| crystal | system | functional | remark | result |
|---|---|---|---|---|
| Mo/Si-terminated tetragonal MoSi2(110) surface with an adsorbed SiH layer | slab area 1.25 × 10⁻¹⁴ cm² per cell | RPBE//rev-vdW-DF2 | not checked against measurements | adlayer formation energy per adsorbate at 13.6/nm², with gaseous SiH4 and H2 as reference states 0.04 eV; adlayer formation energy per adsorbate at 16.8/nm², with gaseous SiH4 and H2 as reference states 0.44 eV |
| an adlayer of Al(CH3) on Ru(10-11) | 0.93 nm² cell | RPBE//rev-vdW-DF2 | not checked against measurements | average formation energy per adsorbed species at 1.1 per square nanometre, referred to solid aluminum and the gases CH4 and H2 -1.08 eV; average formation energy per adsorbed species at 2.2 per square nanometre, referred to solid aluminum and the gases CH4 and H2 -1.09 eV; average formation energy per adsorbed species at 5.4 per square nanometre, referred to solid aluminum and the gases CH4 and H2 -1.02 eV; average formation energy per adsorbed species at 6.5 per square nanometre, referred to solid aluminum and the gases CH4 and H2 -0.94 eV; average formation energy per adsorbed species at 7.6 per square nanometre, referred to solid aluminum and the gases CH4 and H2 -0.82 eV; average formation energy per adsorbed species at 8.6 per square nanometre, referred to solid aluminum and the gases CH4 and H2 -0.71 eV |
| an adlayer of SiH on Si-terminated NiSi2(111) | 1.15 nm² cell | rev-vdW-DF2 | not checked against measurements; lies above a mixture of thinner and denser layers in rev-vdW-DF2 | adlayer formation energy per adsorbate at 3.5/nm², with gaseous SiH4 and H2 as reference states -0.43 eV |
| layer of surface-bound CH3O on (021)-oriented ZrSi2 with silicon termination (unit cell with c < a < b) | slab area 0.92 × 10⁻¹⁴ cm² per cell | r2SCAN+rVV10//rev-vdW-DF2 | not checked against measurements; the surface itself rearranges; at best metastable in rev-vdW-DF2; may be far too high, as forms that rebuild the surface were set aside | adsorbate formation energy, averaged over all adsorbates at 12.0/nm², with respect to CH4(g), H2O(g) and H2(g) 0.48 eV; adsorbate formation energy, averaged over all adsorbates at 13.1/nm², with respect to CH4(g), H2O(g) and H2(g) 0.68 eV |
| CH3O adsorbed on Ni/Si-terminated NiSi(111) | slab area 1.16 × 10⁻¹⁴ cm² per cell | rev-vdW-DF2 | not checked against measurements; the surface itself rearranges; may be far too high, as forms that rebuild the surface were set aside | adsorbate formation energy, averaged over all adsorbates at 11.2/nm², with respect to CH4(g), H2O(g) and H2(g) 0.65 eV |
| SiCl/Mo5Si3(110) adlayer system with Si termination | slab area 1.01 × 10⁻¹⁴ cm² per cell | r2SCAN+rVV10//rev-vdW-DF2 | not checked against measurements; at best metastable in rev-vdW-DF2 | adsorbate formation energy, averaged over all adsorbates at 9.9/nm², with respect to SiH4(g), HCl(g) and H2(g) -1.00 eV |
| an adlayer of CH3CH(CH3)O on Si-terminated C49-TiSi2(021) (axes a < c < b) | 1.36 nm² cell | r2SCAN+rVV10//rev-vdW-DF2 | not checked against measurements; a forced packing, past saturation; may be far too high, as forms that rebuild the surface were set aside | adsorbate formation energy, averaged over all adsorbates at 7.4/nm², with respect to CH4(g), H2O(g) and H2(g) 2.05 eV |
| P adlayer on the Ir(111) surface | slab area 1.03 × 10⁻¹⁴ cm² per cell | optB88-vdW//rev-vdW-DF2 | - | adlayer formation energy per adsorbate at 13.6/nm², with gaseous PH3 and H2 as reference states -1.12 eV; adlayer formation energy per adsorbate at 15.5/nm², with gaseous PH3 and H2 as reference states -0.91 eV; adlayer formation energy per adsorbate at 17.4/nm², with gaseous PH3 and H2 as reference states -0.69 eV |
| NH2 adlayer on the Ru/Si-terminated RuSi(110) surface (CsCl structure) | slab area 0.97 × 10⁻¹⁴ cm² per cell | RPBE//rev-vdW-DF2 | not checked against measurements; at best metastable in rev-vdW-DF2; lies above a mixture of thinner and denser layers in rev-vdW-DF2 | adlayer formation energy per adsorbate at 13.4/nm², with gaseous NH3 and H2 as reference states 0.81 eV |
| I/PtSi(011), Si-terminated, axes b < a < c | slab area 1.58 × 10⁻¹⁴ cm² per cell | RPBE//rev-vdW-DF2 | not checked against measurements | average formation energy per adsorbate at a coverage of 7.6 nm⁻², relative to gas-phase I2 -0.64 eV; average formation energy per adsorbate at a coverage of 10.1 nm⁻², relative to gas-phase I2 -0.11 eV |
| rhodium (211) surface with adsorbed CH3C | slab area 1.07 × 10⁻¹⁴ cm² per cell | r2SCAN+rVV10//rev-vdW-DF2 | the surface itself rearranges; a forced packing, past saturation; the slab's lower magnetic state isn't used | adlayer formation energy per adsorbate at 13.1/nm², with gaseous CH4 and H2 as reference states 2.73 eV |
| cyclopentadienyl adsorbates on copper (111) | slab area 1.41 × 10⁻¹⁴ cm² per cell | rev-vdW-DF2 | not checked against measurements | adlayer formation energy per adsorbate at 0.7/nm², with gaseous CH4 and H2 as reference states 5.19 eV; adlayer formation energy per adsorbate at 1.4/nm², with gaseous CH4 and H2 as reference states 5.23 eV; adlayer formation energy per adsorbate at 2.1/nm², with gaseous CH4 and H2 as reference states 5.28 eV; adlayer formation energy per adsorbate at 2.8/nm², with gaseous CH4 and H2 as reference states 5.33 eV; adlayer formation energy per adsorbate at 3.5/nm², with gaseous CH4 and H2 as reference states 5.67 eV; adlayer formation energy per adsorbate at 4.3/nm², with gaseous CH4 and H2 as reference states 5.94 eV |
| iodine adatom layer on the Ti5Si3(0001) surface exposing both silicon and titanium | slab area 1.44 × 10⁻¹⁴ cm² per cell | RPBE//rev-vdW-DF2 | not checked against measurements; its magnetic state may differ from rev-vdW-DF2's | average formation energy per adsorbate at a coverage of 2.1 nm⁻², relative to gas-phase I2 -2.39 eV; average formation energy per adsorbate at a coverage of 4.2 nm⁻², relative to gas-phase I2 -1.57 eV; average formation energy per adsorbate at a coverage of 6.3 nm⁻², relative to gas-phase I2 -1.20 eV; average formation energy per adsorbate at a coverage of 7.6 nm⁻², relative to gas-phase I2 -0.84 eV; average formation energy per adsorbate at a coverage of 9.0 nm⁻², relative to gas-phase I2 -0.55 eV |
| nitrogen adatom layer on the CoSi2(110) surface exposing both cobalt and silicon | slab area 1.21 × 10⁻¹⁴ cm² per cell | r2SCAN+rVV10//rev-vdW-DF2 | not checked against measurements; the surface itself rearranges; lies above a mixture of thinner and denser layers in rev-vdW-DF2; may be too high, as it was run without spin | average formation energy per adsorbate at a coverage of 7.4 nm⁻², relative to gas-phase N2 -0.50 eV |
| CH2CHCH2 adsorbed on Ni-terminated δ-Ni2Si(100) (axes b < a < c) | slab area 1.05 × 10⁻¹⁴ cm² per cell | rev-vdW-DF2 | not checked against measurements | adlayer formation energy per adsorbate at 1.0/nm², with gaseous CH4 and H2 as reference states 1.95 eV; adlayer formation energy per adsorbate at 1.9/nm², with gaseous CH4 and H2 as reference states 1.97 eV; adlayer formation energy per adsorbate at 2.9/nm², with gaseous CH4 and H2 as reference states 2.00 eV; adlayer formation energy per adsorbate at 3.8/nm², with gaseous CH4 and H2 as reference states 2.11 eV; adlayer formation energy per adsorbate at 4.8/nm², with gaseous CH4 and H2 as reference states 2.46 eV; adlayer formation energy per adsorbate at 5.7/nm², with gaseous CH4 and H2 as reference states 2.78 eV |
| N adlayer on the Ni(111) surface | slab area 0.85 × 10⁻¹⁴ cm² per cell | rev-vdW-DF2 | not checked against measurements; at best metastable in rev-vdW-DF2; lies above a mixture of thinner and denser layers in rev-vdW-DF2; may be far too high, as forms that rebuild the surface were set aside | average formation energy per adsorbate at a coverage of 13.0 nm⁻², relative to gas-phase N2 0.40 eV |
| an adlayer of atomic N on Si-terminated TaSi2(10-12) | 1.53 nm² cell | RPBE//rev-vdW-DF2 | not checked against measurements; the surface itself rearranges | average formation energy per adsorbate at a coverage of 3.9 nm⁻², relative to gas-phase N2 -0.66 eV; average formation energy per adsorbate at a coverage of 5.9 nm⁻², relative to gas-phase N2 -0.53 eV; average formation energy per adsorbate at a coverage of 7.9 nm⁻², relative to gas-phase N2 -0.52 eV; average formation energy per adsorbate at a coverage of 9.8 nm⁻², relative to gas-phase N2 -0.48 eV; average formation energy per adsorbate at a coverage of 15.7 nm⁻², relative to gas-phase N2 -0.33 eV |
| CH3C adsorbed on Al/Ir-terminated IrAl(110) | slab area 1.02 × 10⁻¹⁴ cm² per cell | optB88-vdW//rev-vdW-DF2 | not checked against measurements | adlayer formation energy per adsorbate at 1.0/nm², with gaseous CH4 and H2 as reference states 1.74 eV; adlayer formation energy per adsorbate at 2.0/nm², with gaseous CH4 and H2 as reference states 1.83 eV; adlayer formation energy per adsorbate at 2.9/nm², with gaseous CH4 and H2 as reference states 1.92 eV; adlayer formation energy per adsorbate at 4.9/nm², with gaseous CH4 and H2 as reference states 2.12 eV; adlayer formation energy per adsorbate at 5.9/nm², with gaseous CH4 and H2 as reference states 2.19 eV; adlayer formation energy per adsorbate at 7.8/nm², with gaseous CH4 and H2 as reference states 2.28 eV |
| adlayer of WCp on W(110) | slab area 1.78 × 10⁻¹⁴ cm² per cell | r2SCAN+rVV10//rev-vdW-DF2 | not checked against measurements | average formation energy per adsorbed species at 0.6 per square nanometre, referred to solid tungsten and the gases CH4 and H2 5.39 eV; average formation energy per adsorbed species at 1.7 per square nanometre, referred to solid tungsten and the gases CH4 and H2 4.87 eV; average formation energy per adsorbed species at 2.2 per square nanometre, referred to solid tungsten and the gases CH4 and H2 4.97 eV; average formation energy per adsorbed species at 2.8 per square nanometre, referred to solid tungsten and the gases CH4 and H2 5.02 eV; average formation energy per adsorbed species at 3.4 per square nanometre, referred to solid tungsten and the gases CH4 and H2 5.04 eV; average formation energy per adsorbed species at 3.9 per square nanometre, referred to solid tungsten and the gases CH4 and H2 5.25 eV |
| N(CH3)2 adsorbed on N/Ti-terminated TiN(100) | slab area 1.07 × 10⁻¹⁴ cm² per cell | r2SCAN+rVV10//rev-vdW-DF2 | not checked against measurements | adsorbate formation energy, averaged over all adsorbates at 0.9/nm², with respect to CH4(g), NH3(g) and H2(g) 1.32 eV; adsorbate formation energy, averaged over all adsorbates at 1.9/nm², with respect to CH4(g), NH3(g) and H2(g) 1.26 eV; adsorbate formation energy, averaged over all adsorbates at 2.8/nm², with respect to CH4(g), NH3(g) and H2(g) 1.25 eV; adsorbate formation energy, averaged over all adsorbates at 3.7/nm², with respect to CH4(g), NH3(g) and H2(g) 1.24 eV; adsorbate formation energy, averaged over all adsorbates at 4.7/nm², with respect to CH4(g), NH3(g) and H2(g) 1.31 eV; adsorbate formation energy, averaged over all adsorbates at 5.6/nm², with respect to CH4(g), NH3(g) and H2(g) 1.47 eV |
| CH overlayer on θ-CuAl2(001) with Al termination | slab area 1.46 × 10⁻¹⁴ cm² per cell | rev-vdW-DF2 | not checked against measurements | adlayer formation energy per adsorbate at 0.7/nm², with gaseous CH4 and H2 as reference states 0.74 eV |
| NH2/NbSi2(10-12) adlayer system with Si termination | slab area 1.53 × 10⁻¹⁴ cm² per cell | RPBE//rev-vdW-DF2 | not checked against measurements | adlayer formation energy per adsorbate at 0.7/nm², with gaseous NH3 and H2 as reference states -0.79 eV; adlayer formation energy per adsorbate at 2.0/nm², with gaseous NH3 and H2 as reference states -0.76 eV; adlayer formation energy per adsorbate at 3.9/nm², with gaseous NH3 and H2 as reference states -0.57 eV; adlayer formation energy per adsorbate at 5.9/nm², with gaseous NH3 and H2 as reference states -0.46 eV |
| N adlayer on the Pt(111) surface | slab area 1.29 × 10⁻¹⁴ cm² per cell | r2SCAN+rVV10//rev-vdW-DF2 | - | average formation energy per adsorbate at a coverage of 11.7 nm⁻², relative to gas-phase N2 1.09 eV; average formation energy per adsorbate at a coverage of 14.8 nm⁻², relative to gas-phase N2 1.32 eV |
| an adlayer of CHC on Si-terminated IrSi(011) (axes b < a < c) | 1.57 nm² cell | r2SCAN+rVV10//rev-vdW-DF2 | not checked against measurements; the surface itself rearranges; lies above a mixture of thinner and denser layers in rev-vdW-DF2 | adlayer formation energy per adsorbate at 6.4/nm², with gaseous CH4 and H2 as reference states 3.90 eV; adlayer formation energy per adsorbate at 11.4/nm², with gaseous CH4 and H2 as reference states 4.31 eV |
| O-covered tetragonal WSi2(112) surface with Si termination (atomic O adlayer) | slab area 1.24 × 10⁻¹⁴ cm² per cell | r2SCAN+rVV10//rev-vdW-DF2 | not checked against measurements | average formation energy per adsorbate at a coverage of 0.8 nm⁻², relative to gas-phase O2 -3.56 eV |
| OH/Al3Ti(110) adlayer system with Al termination | slab area 1.4 × 10⁻¹⁴ cm² per cell | RPBE//rev-vdW-DF2 | not checked against measurements; lies above a mixture of thinner and denser layers in rev-vdW-DF2 | adlayer formation energy per adsorbate at 2.1/nm², with gaseous H2O and H2 as reference states -0.96 eV; adlayer formation energy per adsorbate at 4.3/nm², with gaseous H2O and H2 as reference states -0.94 eV |
| an adlayer of N(CH3)2 on Si-terminated Mo3Si(110) | 1.35 nm² cell | r2SCAN+rVV10//rev-vdW-DF2 | not checked against measurements | adsorbate formation energy, averaged over all adsorbates at 0.7/nm², with respect to CH4(g), NH3(g) and H2(g) 1.20 eV; adsorbate formation energy, averaged over all adsorbates at 1.5/nm², with respect to CH4(g), NH3(g) and H2(g) 1.19 eV; adsorbate formation energy, averaged over all adsorbates at 2.2/nm², with respect to CH4(g), NH3(g) and H2(g) 1.20 eV; adsorbate formation energy, averaged over all adsorbates at 3.0/nm², with respect to CH4(g), NH3(g) and H2(g) 1.20 eV; adsorbate formation energy, averaged over all adsorbates at 3.7/nm², with respect to CH4(g), NH3(g) and H2(g) 1.33 eV; adsorbate formation energy, averaged over all adsorbates at 4.4/nm², with respect to CH4(g), NH3(g) and H2(g) 1.42 eV |
| CH3C adlayer/TiSi(210) (Si-terminated, b < c < a) | slab area 0.97 × 10⁻¹⁴ cm² per cell | optB88-vdW//rev-vdW-DF2 | not checked against measurements; a forced packing, past saturation | adlayer formation energy per adsorbate at 11.3/nm², with gaseous CH4 and H2 as reference states 2.79 eV |
| atomic hydrogen overlayer on the silicon-terminated (210) face of HfSi (unit cell with b < c < a) | slab area 1.07 × 10⁻¹⁴ cm² per cell | r2SCAN+rVV10//rev-vdW-DF2 | not checked against measurements | average formation energy per adsorbate at a coverage of 16.8 nm⁻², relative to gas-phase H2 -0.15 eV; average formation energy per adsorbate at a coverage of 20.6 nm⁻², relative to gas-phase H2 -0.08 eV |
| atomic carbon adsorbate layer on the Sc/Si-terminated ScSi(010) slab (bulk cell with c < a < b) | slab area 1.16 × 10⁻¹⁴ cm² per cell | optB88-vdW//rev-vdW-DF2 | not checked against measurements; the surface itself rearranges; may be far too high, as forms that rebuild the surface were set aside | adlayer formation energy per adsorbate at 10.3/nm², with gaseous CH4 and H2 as reference states 1.97 eV |
| Br/β-Mo2N(001) (atomic adlayer, Mo/N-terminated substrate) | slab area 1.08 × 10⁻¹⁴ cm² per cell | RPBE//rev-vdW-DF2 | not checked against measurements | average formation energy per adsorbate at a coverage of 8.3 nm⁻², relative to gas-phase Br2 -1.50 eV; average formation energy per adsorbate at a coverage of 9.3 nm⁻², relative to gas-phase Br2 -1.36 eV; average formation energy per adsorbate at a coverage of 11.1 nm⁻², relative to gas-phase Br2 -0.89 eV |
| molybdenum (110) surface with adsorbed BH | slab area 1.12 × 10⁻¹⁴ cm² per cell | r2SCAN+rVV10//rev-vdW-DF2 | - | adlayer formation energy per adsorbate at 22.3/nm², with gaseous BH3 and H2 as reference states -1.57 eV |